Calculated properties

Task: estimate the HSE06 hybrid DFT result for Li2GeBr4 (space group Fdd2).
Answer: calculated band gap 3.23 eV

Q: What does r2SCAN meta-GGA give for ordered Ti3In0.75Ga0.25 (space group #123)?
A: The volume dependence of the magnetic moment, ∂ln m/∂ln V is 0.80 and the bulk modulus B is 102 GPa.

Task: estimate the HSE06 hybrid DFT result for C2H6CdO6 (space group P21/c).
Answer: calculated direct gap Eg^dir 6.56 eV and calculated Eg (with SOC) 6.55 eV

Q: What does r2SCAN+rVV10 give for Ca3LaSb3 (space group #198)?
A: The ⟨V_Bader⟩(Ca) is 15.5 Å3, the ⟨V_Bader⟩(La) is 24.7 Å3 and the ⟨V_Bader⟩(Sb) is 48.5 Å3.

Q: What does HSE06 hybrid DFT give for NaMgIrO4 (space group #74)?
A: The calculated direct gap Eg^dir is 2.18 eV.

Q: What does r2SCAN meta-GGA give for Sr2Ir4InSb3 (space group P-4m2)?
A: The elastic constant C11 is 162 GPa, the elastic constant C12 is 85.1 GPa, the elastic constant C13 is 105 GPa, the elastic constant C33 is 191 GPa, the elastic constant C44 is 46.6 GPa and the elastic constant C66 is 40.3 GPa.

Task: estimate the r2SCAN meta-GGA result for SrCu2GaAl2 (space group Cmcm).
Answer: Al 3p orbital occupancy per atom 2.6 and aluminum 3p band centre (filled states only, Fermi level at zero) -3.10 eV

Q: What does r2SCAN+U give for Na2CeCuF8 (space group #2)?
A: The shortest Cu–F bond length is 1.87 Å, the shortest Ce–F bond length is 2.14 Å and the shortest Na–F bond length is 2.26 Å.

Task: estimate the r2SCAN meta-GGA result for La2MgHfO6 (space group #148).
Answer: mean net atomic charge of La from Bader analysis 2.13 e, mean net atomic charge of Mg from Bader analysis 1.76 e, mean net atomic charge of Hf from Bader analysis 2.63 e and mean net atomic charge of O from Bader analysis -1.44 e

Task: estimate the r2SCAN meta-GGA result for SrP2TeO8 (space group P21/c).
Answer: ⟨V_Bader⟩(Sr) 16.5 Å3, ⟨V_Bader⟩(P) 2.8 Å3, ⟨V_Bader⟩(Te) 15.8 Å3 and ⟨V_Bader⟩(O) 15.1 Å3

Task: estimate the r2SCAN meta-GGA result for HfVInC (space group P63mc).
Answer: mean net atomic charge of Hf from Bader analysis 1.54 e, mean net atomic charge of V from Bader analysis 1.21 e, mean net atomic charge of In from Bader analysis -0.70 e and mean net atomic charge of C from Bader analysis -2.05 e

Task: estimate the r2SCAN+U result for Cs3Mo4O4(PO4)3 (space group #1).
Answer: O 2p orbital occupancy per atom 5.0 and oxygen 2p band centre (filled states only, valence band top at zero) -4.37 eV